DFT results

Co4PdCu in No. 8
functional: DFT-HSE06
computed band gap Eg: 0.0 eV